Simulation summary

We ran hybrid DFT (HSE06) on the (100) facet of Al5PAsSb3 (Imm2) (t_film = 8.4 Å) and found that its surface energy γ is 0.67 J m-2.

We ran SevenNet-0 (machine-learned potential) on the (11-20) facet of Ga2CuNi3Zr2 (P3m1) (t_film = 10.2 Å) and found that its surface energy γ is 1.40 J m-2.

We ran hybrid DFT (HSE06) on the (10-10) facet of AlCu3Nb2 (P63/mmc) (t_film = 12.8 Å) (remark: doubtful: it includes the strain energy of another functional's geometry) and found that its surface energy γ is 2.02 J m-2.

We ran r2SCAN+D3(BJ) on the (100) facet of AlTi4 (Imma) (t_film = 6.6 Å) and found that its surface energy γ is 2.44 J m-2.